{"compound": "adsorbate-free W (110) facet", "system": "C atom (in C2H6N; bonded to 3 H and N; one of 2 alike) of reacted Ta(NMe2)5 (split into C8H24N4Ta (on W) and C2H6N (on W)), coverage 0.88 per nm²", "method": "r²SCAN ΔSCF on r²SCAN+rVV10 geometries", "remark": "not checked against measurements; other products may be lower", "C 1s photoemission binding-energy shift ΔEb from the C site bonded to 3 H and N in the gas-phase PDMAT precursor, corrected by adding the surface's pre-adsorption work function [eV]": -0.35, "initial-state part of the C 1s shift (relative to C bonded to 3 H and N in gaseous Ta(NMe2)5, after adding the adsorbate-free surface's work function) [eV]": 2.10, "final-state (screening) part of the C 1s shift (relative to C bonded to 3 H and N in gaseous Ta(NMe2)5, after adding the adsorbate-free surface's work function) [eV]": -2.45}
{"compound": "diamond (C)", "system": "substitutional silicon paired with hydrogen at an interstitial site, charge -1, C3v symmetry, local vibrational mode: the 2nd highest of 2, 2-fold degenerate", "method": "HSE06 at r²SCAN's lattice", "harm. freq. [cm-1]": 1930}
{"compound": "wurtzite GaN", "space_group": "No. 186", "system": "gallium-site sodium, charge +1, spin 3/2, about C3v symmetry, nucleus: Na with 4 N at 2.22 to 2.23 Å, part of the defect, 2.23 Å from the atom with the most spin", "method": "PBEsol on HSE06 geometries", "remark": "the isotropic part lacks core polarization", "isotropic hyperfine constant A_iso of ²³Na [MHz]": -13.6, "anisotropic ²³Na hyperfine constant b (A∥ = a + 2b) [MHz]": -1.27}
{"compound": "fluorinated α-Al2O3(0001) with 15.3×10¹⁴ F/cm²", "system": "ligand transfer F* + SiHCl(CH3)2 → H* + SiFCl(CH3)2, which hands H to a top Al atom (originally bonded to 3 O and 3 F), 1.37 nm² cell", "method": "r²SCAN+rVV10", "H-Al separation at the saddle point (bond formed in the reaction) [Å]": 1.56, "Si-F separation at the saddle point (bond formed in the reaction) [Å]": 1.67, "silicon-hydrogen distance in the transition-state geometry, for the bond that breaks [Å]": 1.99, "F-Al distance at the transition state, a bond that the reaction breaks, shorter of two [Å]": 2.22, "F-Al interatomic distance at the saddle point, longer of two bonds the reaction breaks [Å]": 2.98, "lower bound on the imaginary-mode wavenumber of the transition state [cm-1]": 122}
{"compound": "antipolar Pbca phase of ZrO2 with In and Ta substituted on 6.25% and 6.25% of the cation sites, respectively", "system": "stress-free, one quasi-random Zr28In2Ta2O64 cell", "method": "r²SCAN+rVV10", "effective coordination of O atoms": 3.4, "average bond distance of O to its bonded neighbors [Å]": 2.141}
{"compound": "H-covered Si(110) surface", "system": "band of the Si-H stretch of SiH bonded to Ge and two Si (2 modes per cell) at the reacting site before the step H* + H* → H2(g) (at two bonded surface atoms (Si-H and Ge-H)), 1.3 nm² cell", "method": "DFT (PBEsol)", "mean internuclear distance r of the bonds taking part in the stretch [Å]": 1.508}
{"compound": "3C-SiC", "space_group": "F-43m", "system": "Sb on C's site, charge +1", "method": "hybrid DFT (HSE06)", "on-site IFC of Sb (isotropic) [eV/Å²]": 28.9}
{"compound": "Ir", "space_group": "No. 225", "system": "one bromine atom captured by a single vacancy, vacancies in equilibrium, under 1 bar each of HBr and H2, if no compound forms", "method": "PBEsol on rescaled r²SCAN geometries", "remark": "not checked against measurements", "log₁₀ ceq (dissolved Br atoms per host atom, T = 100 °C)": -68.9, "log₁₀ ceq (dissolved Br atoms per host atom, T = 400 °C)": -39.8, "log₁₀ ceq (dissolved Br atoms per host atom, T = 800 °C)": -26.3}
{"compound": "hydrogenated amorphous silicon carbonitride (SiCN:H) with 39% H (modelled as Si36N22C28H54)", "system": "reaction Si-N + H2O → Si-OH + H-N of one molecule with one Si-N bond, at one 1.75 Å bond picked for a low transition state, with the attacked Si bonded to 1 H and 3 N, and the leaving N to 3 Si at angles of 113° and 122° to the bond", "method": "PBE0-D3(BJ) on r²SCAN+rVV10 geometries", "remark": "the glass is a bond-switching model; the highest of 2 saddles", "calculated electronic gap of the cell at k = 0 in the transition state (TS) [eV]": 5.56}
{"compound": "a-SiO2 with an OH site density of 4.1 sites/nm²", "system": "reaction O-H* + HfCpCl3 → O-HfCl3* + CpH (HfCpCl3 = trichloro(cyclopentadienyl)hafnium) at a full inhibitor layer of (dimethylamino)trimethylsilane (bound by SiMe3(NMe2) + H* → SiC3H9* + C2H7N; 2.8 per nm²), less one molecule per cell,, 1.45 nm² cell, gas at 10 Pa", "method": "transition-state theory on ωB97M-V//r²SCAN+rVV10", "remark": "not checked against measurements; one patch of a glass that a learned potential made; the slab has a lower form; with estimated vibrations", "base-10 logarithm of the per-site net rate in s⁻¹ at 150 °C, assuming no competing reactions": -12.1, "base-10 logarithm of the per-site net rate in s⁻¹ at 250 °C, assuming no competing reactions": -10.2, "base-10 logarithm of the per-site net rate in s⁻¹ at 350 °C, assuming no competing reactions": -9.0}
{"compound": "cyclo[CCH(O)CH2CH2CCHCH2CH] adsorbed on Rh(111)", "method": "rev-vdW-DF2", "smallest bond length between O of the adsorbate and Rh of the surface [Å]": 1.96, "smallest bond length between C of the adsorbate and Rh of the surface [Å]": 2.05, "oxygen–carbon bond length in the adsorbate [Å]": 1.41, "r_max(C–C), adsorbate-internal bonds [Å]": 1.55}
{"compound": "alpha-GeSe", "space_group": "No. 62", "system": "ruthenium at an interstitial site", "method": "G0W0@r²SCAN + r²SCAN+rVV10 relaxation energies", "remark": "a lower state may be missing; less sure for a partly filled d or f shell; not converged with the cell's size; not checked against measurements", "(+2/0) transition level above the valence band [eV]": 0.62}
{"compound": "aqueous reaction H2O + H16O2Si10 (SMILES O[Si]1(O)[SiH]2[SiH2][SiH]3[SiH2][SiH]([SiH2]2)[SiH2][SiH]1[SiH2]3) → H18O3Si10 (SMILES O[Si](O)(O)[SiH]1[SiH2][SiH]2[SiH2][SiH2][SiH2][SiH]([SiH2]2)[SiH2]1)", "system": "undissociated molecules at 1 mol/L in pure water, no explicit solvent", "method": "ωB97M-V/C-PCM//B3LYP-D4", "remark": "checked against only a few measurements", "ΔrG(25 °C) [kJ mol⁻¹]": -79.3}
{"compound": "O vacancy near the SiO2/4H-SiC(11-20) interface", "system": "1.7 Å into the amorphous SiO2 from interface 2, at a site bonded to 2 Si", "method": "DFT (r2SCAN)", "remark": "one site in one model; the defect moves or rebonds away from this site; the same calculation in HSE06 missed its lab check", "Hubbard U of the defect level, U_eff, with q = +1 as the middle charge state [eV]": -0.07, "Hubbard U of the defect level, U_eff, with q = 0 as the middle charge state [eV]": 2.30}
{"compound": "tetragonal (P42/nmc) phase of HfO2 doped with Sr on 6.25% of cation sites, with 3.12% of the O sites vacant for charge compensation", "system": "stress-free, one quasi-random Hf30Sr2O62 cell", "method": "DFT (PBEsol)", "remark": "not checked against measurements; the tetragonal cell is distorted, and is tetragonal only on average", "pseudocubic lattice parameter, shortest axis [Å]": 5.089, "pseudocubic lattice parameter bpc, with apc ≤ bpc ≤ cpc [Å]": 5.106, "longest pseudocubic lattice parameter [Å]": 5.149}
{"compound": "anatase TiO2", "space_group": "I41/amd", "system": "interstitial Mg, in the lowest form on its migration path", "method": "hybrid DFT (HSE06)", "remark": "not checked against measurements", "Ω_rel for q = +2 with EF at the valence-band maximum [Å³]": 7.2, "relaxation volume for q = +2, EF at the CBM [Å³]": 6.8}
{"compound": "gaseous tricarbonyl(nitrosyl)cobalt (Co(CO)3(NO))", "system": "C atom (bonded to O and Co; one of 3 alike), isolated molecule", "method": "r²SCAN ΔSCF on r²SCAN+rVV10 geometries", "C 1s binding energy (referenced to the vacuum level, calibrated to one measured line) [eV]": 293.87, "ΔEB(C 1s) relative to C bound to 4 H in CH4(g) [eV]": 3.03, "C 1s binding-energy shift excluding final-state relaxation, relative to C coordinated to 4 H in gaseous CH4 [eV]": 4.18, "C 1s BE shift due to final-state effects, referenced to C with 4 bonded H neighbors in CH4 vapor [eV]": -1.15}
{"compound": "copper (111) surface with adsorbed NH", "system": "0.9 nm² cell", "method": "rev-vdW-DF2", "remark": "at best metastable in rev-vdW-DF2", "electron work function at a surface coverage of 15.5 nm⁻² [eV]": 2.83, "Bader net charge per adsorbed species (mean) at 15.5/nm² [e]": -0.56}
{"compound": "gas-phase dissociation TeH(SMe) → Te(SMe) + H", "method": "ωB97M-V//ωB97X-D3(BJ)", "remark": "not checked against measurements", "BDE(0 K) [eV]": 2.53}
{"compound": "Ta", "space_group": "No. 229", "system": "vacancy-mediated tungsten diffusion, on Ta's site, paired with a vacancy of Ta", "method": "RPBE on r²SCAN geometries", "remark": "the same calculation in r2SCAN missed its lab check on differences between solutes", "activation energy of diffusion with equilibrium vacancies [eV]": 4.24, "Q at fixed vacancy concentration [eV]": 1.29}
{"compound": "the aqueous cleavage of the Al-Sb bond of Al(OH)2(H2O)-SbH2 (a cluster model of AlSb) by HF", "system": "3 further explicit waters, etchant at 1 mol/L, a path on which the metal first binds the new group", "method": "ωB97M-V/SMD//B3LYP-D4", "remark": "this method missed its lab check; includes the metal's uptake of water; the metal may hold too few waters", "Gibbs free energy of association of the separated reactants into the reactant complex at 25 °C [kJ mol⁻¹]": -10.7, "ΔG‡(TS1) vs. separated reactants (Al–F formation + H transfer, 25 °C) [kJ mol⁻¹]": 21.0, "Gibbs energy change at 25 °C from the separated reactants to the first intermediate (bond uncleaved, metal bearing a new group other than water) [kJ mol⁻¹]": -42.8, "ΔG_TS2 relative to the free reactants (Al-Sb breaking, T = 25 °C) [kJ mol⁻¹]": -18.2, "Gibbs energy of the second intermediate relative to the separated reactants (with the bond broken and a new group other than water on the metal, 25 °C) [kJ/mol]": -30.8, "G_rel of the 3rd TS (H transfer, T = 25 °C, zero at separated reactants) [kJ mol⁻¹]": -23.2}
{"compound": "Ni2In3", "space_group": "P-3m1", "system": "(10-10) top surface, current along [-12-10], single crystal with fully diffuse surfaces", "method": "r²SCAN + a Boltzmann size-effect model", "remark": "not checked against measurements; its bulk resistivity comes from a calculation that missed its lab check", "resistivity of a 5 nm wide square wire at 295 K [μΩ cm]": 31.2, "resistivity of a 10 nm wide square wire at 295 K [μΩ cm]": 18.8, "resistivity of a 20 nm wide square wire at 295 K [μΩ cm]": 12.4}
{"compound": "clean TiN(100) slab versus an a-Si3N4 slab with mixed termination (4.3 NH2 + 4.3 NH per nm²)", "system": "initial uptake of (1-ethyl-1,4-cyclohexadiene)(ethylbenzene)ruthenium after the inhibitor 3-hexyne (100 Pa; a layer with a one-molecule gap in each cell wherever it stays), precursor at 10 Pa", "method": "transition-state theory on optB88-vdW//r²SCAN+rVV10 (no better than guessing on published processes)", "remark": "r2SCAN+rVV10 missed its lab check on sticking probabilities; first steps on ideal surfaces, not a film's selectivity; one patch of a glass that a learned potential made; the limits are for a further step that takes 1 s or no time; the slab has a lower form; this approach missed its lab check on selectivity; uptake on Si3N4 is rough; uptake on TiN(100) is rough", "lower bound on log₁₀(r_TiN(100)/r_Si3N4) at 150 °C": -5.9, "lower bound on log₁₀(r_TiN(100)/r_Si3N4) at 250 °C": -4.5, "lower bound on log₁₀(r_TiN(100)/r_Si3N4) at 350 °C": -3.6, "upper limit of the base-10 logarithm of the uptake rate on TiN(100) relative to Si3N4 at 150 °C": 0.7, "upper limit of the base-10 logarithm of the uptake rate on TiN(100) relative to Si3N4 at 250 °C": -0.7, "upper limit of the base-10 logarithm of the uptake rate on TiN(100) relative to Si3N4 at 350 °C": -1.4}
{"compound": "first intermediate in the aqueous cleavage of the P-O bond of PO(OH)2-OPO(OH)2 (a cluster model of phosphosilicate glass) by HF", "system": "3 further explicit waters, etchant at 1 mol/L, associative path; at this point: adduct", "method": "B3LYP-D4/C-PCM", "d(P–O) for the bond to the leaving group [Å]": 1.871, "phosphorus–fluorine distance in the new bond [Å]": 1.679, "bond angle between the newly attached and departing groups [degrees]": 170}